According to LAK on r²SCAN geometries, an In atom (bonded to 5 O; 2.87 Å from the defect) at an O vacancy with one H 2.6 Å away (charge -1; as H on metal; the missing O was bonded to 2 In and 1 Ga; the metals nearest to the vacant site are In at 1.4 Å, In at 1.9 Å, Ga at 2.2 Å, In at 3.4 Å and In at 3.4 Å) in amorphous InGaO_x (In/Ga = 2/1) (remark: such values missed their lab check, which had only other elements; a learned potential made the glass; metals trap two of the electrons, and in HSE06 such forms are almost never as stable as charge +1) has a quadrupole coupling constant C_Q of ¹¹⁵In of 285 MHz.